Computed values

C40 VSi2 in P6222; r2SCAN; ρ × λ (worst axis): 22.1 ×10⁻¹⁶ Ω m²; degree of spin polarization of the current: -15 %
Sc3Se2S2 in C2/m; r2SCAN; Fermi-level DOS projected onto Sc 3d orbitals (per eV per Sc atom): 0.71; Fermi-level DOS projected onto Se 4p orbitals (per eV per Se atom): 0.050; Fermi-level DOS projected onto S 3p orbitals (per eV per S atom): 0.054